{"formula": "Bi3Sb2AsSe3Te6", "case": "two-dimensional (2D) nanosheet", "xc": "revTPSS", "remark": "doubtful: it includes the strain energy of another functional's geometry", "formation energy [eV per atom]": -0.2}
{"formula": "TiGaSb", "sg": "Fdd2", "xc": "LDA", "formation energy [eV per atom]": -0.4}
{"formula": "Y2O3", "sg": "R-3c", "xc": "PBE", "remark": "doubtful: it includes the strain energy of another functional's geometry", "formation energy [eV per atom]": -3.5, "measured": "Y2O3 (cubic, Ia-3): formation enthalpy = -1905 kJ/mol (298 K)"}
{"formula": "B19 MoIr", "xc": "PET-MAD-S 1.6 (machine-learned potential)", "formation energy [eV per atom]": -0.3}
{"formula": "AlIn3P2AsSb", "sg": "Pmm2", "xc": "PET-OMat-S (machine-learned potential)", "formation energy [eV per atom]": -0.2}
{"formula": "PtNiGa2", "sg": "P4/mmm", "xc": "LDA", "remark": "doubtful: it includes the strain energy of another functional's geometry", "formation energy [eV per atom]": -0.4}
{"formula": "boron oxide", "sg": "R-3c", "case": "two-dimensional (2D) nanosheet, 1 layer", "xc": "r2SCAN+rVV10", "formation energy [eV per atom]": -2.5}
{"formula": "Cs2PtCl3F3", "sg": "Fmm2", "xc": "r2SCAN+SOC", "formation energy [eV per atom]": -1.9}